Calculated properties

RhLaGe₃ [I4mm, No. 107], (100) surface plane, 8.8 Å film
functional: vdW-DF-C09
remark: doubtful: it includes the strain energy of another functional's geometry
surface energy: 1.29 J/m²

PbZr₂Si [Pmn2₁, No. 31], (100) surface plane, 8.0 Å film
functional: DFT-PBE
surface energy: 1.29 J/m²

hexagonal lanthanum oxysulfide [P3̄m1, No. 164], (101̄1) surface plane, 12.4 Å film
functional: SevenNet-l3i5+D3(BJ) (machine-learned potential)
surface energy: 0.81 J/m²

ScCsF₄ [I4̄m2, No. 119], (100) surface plane, 4.1 Å film
functional: optB88-vdW
remark: doubtful: it includes the strain energy of another functional's geometry
surface energy: 0.20 J/m²

NbTaO₅ [Pmn2₁, No. 31], (100) surface plane, 3.9 Å film
functional: DFT-PBEsol
remark: doubtful: it includes the strain energy of another functional's geometry
surface energy: 0.70 J/m²

titanium monosilicide [Cmmm, No. 65], (100) surface plane, 14.5 Å film
functional: DFT (LDA)
remark: doubtful: it includes the strain energy of another functional's geometry
surface energy: 2.02 J/m²

C40 niobium disilicide, (0001) surface plane, 4.4 Å film
functional: DFT-PBE
remark: doubtful: it includes the strain energy of another functional's geometry
surface energy: 2.10 J/m²

AlAg₄ [R3̄m, No. 166], (101̄1) surface plane, 10.0 Å film
functional: DFT-PBEsol
surface energy: 1.06 J/m²

Al₆CoIr₅ [Cmmm, No. 65], (010) surface plane, 19.1 Å film
functional: DFT (LDA)
remark: doubtful: it includes the strain energy of another functional's geometry
surface energy: 2.37 J/m²

MoZrSi [Fmmm, No. 69], (110) surface plane, 4.4 Å film
functional: DFT-PBE
surface energy: 1.93 J/m²

ZnCd₂S₃ [I4̄m2, No. 119], (100) surface plane, 4.1 Å film
functional: PET-MAD-S 1.6+D3(BJ) (machine-learned potential)
surface energy: 0.52 J/m²

InAlYN₃ [P3m1, No. 156], (112̄0) surface plane, 9.7 Å film
functional: DFT-PBEsol
surface energy: 1.69 J/m²